DFT results

[r2SCAN] InAlP2 in P-4m2, Cu on Al's site: shortest Cu–P bond length, q = -2 = 2.31 Å, Cu dopant offset from the lattice site at q = -2 = 0.01 Å